Cu3PSe2S2 (Pmn21, #31), carriers: electrons / HSE06 without spin-orbit coupling, at 300 K / electron density-of-states effective mass (HSE06 without spin-orbit coupling): 0.85 mₑ